Calculated properties

Compound  Symmetry  Theory  Volume [Å3/atom]
Rb₃Zr₂Cl₉ (rubidium zirconium chloride)  P6₃/mmc  r²SCAN+rVV10  28.0
Mn₂FeIrSi (manganese iron iridium silicide)  P2₁  DFT (r2SCAN)  13.6